Calculated properties

- 4H-silicon carbide, K at an interstitial site: DD-RSH-CAM (remark: this charge state isn't settled) nearest-neighbor K-C distance (charge state -1) 2.13 angstrom